First-principles data

FrRuF6 (R-3) | r2SCAN (remark: doubtful) | electron band mass 6.14 m_e
BeMg3Te3S (Cm) | vdW-DF3-opt2 | electron band mass 0.25 m_e
KMgTeI (P3m1) | HSE06 | electron band mass 0.23 m_e
trirutile zinc tantalate | AM05 | electron band mass 0.92 m_e
Cu2InAlO4 (P2/m) | PBEsol | electron band mass 0.57 m_e
InBNAs (Amm2) | r2SCAN+rVV10 | electron band mass 0.25 m_e
BaSrMgMoO6 (F-43m) | AM05 | electron band mass 1.04 m_e
Ra3SrTe4 (Cmmm) | TASK (remark: doubtful) | electron band mass 0.40 m_e
Na4BaP2 (R-3m) | r2SCAN | electron band mass 0.18 m_e
Ca2MgAl6C6 (P-31m) | WC | electron band mass 0.39 m_e
ZnY2O4 (Cmcm) | PBEsol+U | electron band mass 0.37 m_e
HfRuI6 (P-31m) | rVV10 | electron band mass 0.97 m_e
SrPbCdO2Br2 (Cm) | r2SCAN | electron band mass 0.84 m_e
Cs4TlBr5 (I4) | r2SCAN (remark: doubtful) | electron band mass 0.77 m_e
CdBe3S2Te2 (Pm) | LMBJ | electron band mass 0.30 m_e
MgYNO (P4/mmm) | AM05 | electron band mass 0.25 m_e
YSbO3 (R3m) | LAK | electron band mass 0.65 m_e
Sr4P2HBr (R-3m) | HSE06 | electron band mass 0.65 m_e
Zr3Pd4Bi4 (I-42m) | r2SCAN+SOC | electron band mass 0.30 m_e
scandium(III) selenide (R-3c) | r2SCAN | electron band mass 1.08 m_e
Ba2AlAsO6 (Fm-3m) | PBEsol | electron band mass 0.17 m_e
Ca4PbTe5 (I4/mmm) | PBEsol | electron band mass 0.15 m_e
CdInGaSiO6 (R3) | PBEsol | electron band mass 0.23 m_e
ordered K0.5Na0.5TlI2 (P2/m) | r2SCAN (remark: doubtful) | electron band mass 0.40 m_e
Ba4Hg2BiAsSb2 (Pm) | HSE06 (remark: doubtful) | electron band mass 0.29 m_e
HfZrN2O (I4mm) | r2SCAN (remark: doubtful) | electron band mass 0.36 m_e
KLu2NbO6 (R3) | AM05 (remark: doubtful) | electron band mass 3.38 m_e
Li2LaBiTe4 (P2/m) | PBEsol | electron band mass 0.26 m_e
YGaOSe2 (P4/nmm) | r2SCAN | electron band mass 0.99 m_e
CaHgF4 (P4/mmm), superlattice with 1/1 periodicity | GLLB-SC | electron band mass 0.67 m_e
Ag2CdSiO4 (I-42m) | N12 | electron band mass 0.29 m_e
Zn2ScAl3O8 (R-3m) | PBEsol | electron band mass 0.35 m_e